Within r2SCAN meta-GGA, an O atom (bonded to 1 In and 2 Ga at 1.83 to 2.20 Å) in low-density non-crystalline InGaZnO₄ (mass density 5.53 g/cm³) (melt-quench model no. 5, without defects) (remark: such values missed their lab check; a learned potential made the glass) is found to have a ¹⁷O QCC (C_Q) of 5.85 MHz and a η_Q of 0.50.